- a parallel bilayer of MoS2 sliding from AbA BcB to AbA CaC stacking, under a vertical pressure of 8 GPa, sites lettered from the bottom, anions in capitals: HSE06-D3(BJ) on r2SCAN+rVV10 geometries (remark: not checked against measurements) change in the electrostatic potential rise from the vacuum below to the vacuum above 270.8 mV, switchable 2D polarisation (half the magnitude of the change in vertical dipole per unit area) 1.199 pC/m